DFT results

AsBi₃S₃ (P2₁/m); HSE; computed band gap 0.85 eV
AgCaSr₂ (Pnma), V(Sr)× center, Sr-rich chemical potentials; r²SCAN; formation energy E_f 1.23 eV
As₂Ga₂O₇Sr(0001) surface (R32), atoms: as cut; r2SCAN+rVV10; ionisation potential from a semi-local functional 2.17 eV; semilocal electron affinity χ = E_vac − EC -2.30 eV
Cs2NaYCl6 (Fm-3m); r2SCAN+rVV10; theoretical density 3.27 g/cm^3; formation energy with respect to competing phases -30 meV/atom; cohesive energy per atom 4.02 eV/atom
Mo₂NbO₆ (P4₂nm); r2SCAN+U+rVV10; formation energy per atom -2.40 eV/atom
C₂InLiN₄ (Pbcn); HSE; computed lowest direct bandgap 4.33 eV; computed band gap including spin-orbit coupling 4.30 eV; theoretical density 3.50 g/cm^3; formation energy with respect to competing phases 45 meV/atom
B₂Ba₂ClHoO₆ (P2₁/m); r2SCAN+rVV10 (remark: 4f moments left out); magnetic moment per atom 0.00 Bohr magnetons per atom
Co₄GaY₄ (C2/m), V(Y)× center, Y-rich chemical potentials; r²SCAN; formation energy E_f 2.59 eV
Li₂O₅TiV (P4/nmm); r2SCAN+U; rigidity modulus 48 GPa; Young's modulus 123 GPa
HgSe₄SnTl₂ (I-42m); r²SCAN; magnetic moment per atom 0.00 Bohr magnetons per atom
O₄Rb₃Ta (Pnma); r²SCAN; clamped-ion permittivity ε∞ computed with the r2SCAN functional 2.61
Al₁₂O₂₄Se₂Sr₇Ta (P1); r²SCAN (remark: the magnetic order is undecided); highest magnetic moment on any atom 0.34 Bohr magnetons; saturation magnetic polarisation Js 0.01 T; E(lowest non-FM order) − E(FM) 0.0 meV per magnetic atom
Ba₂O₁₈Ru₇ (P-1); r2SCAN+U; bulk elastic modulus 134 GPa
BaGa₂O₄ (barium gallate) (P2₁); r²SCAN; magnetic moment per atom 0.00 Bohr magnetons per atom
ordered CsSe₀.₅S₀.₅(10-2) surface (P2₁/c); the study of adsorption in HSE06 (starting from r2SCAN+rVV10's structures); HSE06 adsorption energy of CO -0.08 eV
B₈Rh₁₈VZn₁₀ (P4/mbm); r²SCAN; formation energy per atom -0.46 eV/atom
Au₆Pd(10-11) surface (R-3m); GGA-PBEsol; γ_surf 1.30 J m⁻²
Pb₂Se₅ (P1); r2SCAN+rVV10; formation energy per atom -0.29 eV/atom
La₂SnTe (I4₁/amd); r²SCAN; magnetic moment per atom 0.00 Bohr magnetons per atom
Gd₃Mo₆O₂₄Sb (P1); r²SCAN; volume 14.0 Å3/atom
B2 InY(100) surface (Pm-3m); r²SCAN; γ_surf 1.23 J m⁻²
Co₃Ni₂Y (P6/mmm); r²SCAN; highest magnetic moment on any atom 1.87 Bohr magnetons; saturation magnetic polarisation Js 0.83 T; absolute value of the spin polarization at EF 65 %; E(lowest non-FM order) − E(FM) 44 meV per magnetic atom
Ge₂NiZr(001) surface (Pbam), spin polarisation off; r²SCAN; γ_surf 1.45 J m⁻²
Al₉Co₂Rb(10-10) surface (P6/mmm), spin polarisation off; r²SCAN; γ_surf 1.17 J m⁻²
Zr2ZnN (P63/mmc); r²SCAN; theoretical density 6.67 g/cm^3; formation energy with respect to competing phases 113 meV/atom; cohesive energy per atom 5.47 eV/atom; Fermi-level density of states 0.38 per eV per atom
AlCOSc(01-12) surface (R-3m); r²SCAN; ionisation energy 3.59 eV
Zr2CoSi2 (C2/m); r²SCAN; magnetic moment per atom 0.00 Bohr magnetons per atom
Sm4O4Se3 (Amm2), (100) surface, against: Si; HSE06, as a correction to r2SCAN+rVV10 (remark: a learned potential puts a cut that couldn't be used 0.13 J/m² lower; 4f levels left out); IP_HSE06 5.20 eV; EA (HSE06) 3.14 eV
Ag₂DyIn (Fm-3m); GGA-PBEsol; rigidity modulus 29 GPa; Young's modulus 80 GPa
GeRhTi(100) surface (Pnma); r²SCAN; γ_surf 2.00 J m⁻²
ordered Cd₀.₅Zn₀.₅SiP₂ (I-4), Sb(P) center; r2SCAN, against HSE06's band edges; EC − ED 1.89 eV; depth of the deepest CTL from the closest band edge 0.25 eV
monoclinic double perovskite NbO₆Sr₂Yb; r2SCAN+rVV10; computed band gap 0.93 eV